Crystal	Symmetry	Case	Theory	Refractive index n at 1064 nm (below the direct band gap)	Birefringence at 1064 nm (if below the direct band gap)
NaNbTe₂	R3m	gap: HSE06, wavelength: 1064, thickness: 500	r²SCAN+rVV10 with independent particles and HSE06's gap, at 1064 nm	4.67	2.046
monoclinic RaThTe<sub>4</sub>	No. 4	gap: G0W0, wavelength: 1064, thickness: 500	r²SCAN+rVV10 with independent particles and G0W0's gap, at 1064 nm	4.72	2.691